Calculated properties

Crystal  System  Method  Remark  Electrostatic potential step Δφ at 2 V/nm [mV]
4-layer MoS2 slab with the stacking sequence AbA BcB AbA BcB  stacking written from the bottom layer up, anion sites capitalized, field D/ε0 applied normal to the layers, positive toward the top, no relaxation in the field, top vacuum referenced to bottom vacuum after subtracting the applied potential ramp  r²SCAN+rVV10  not checked against measurements  4058.4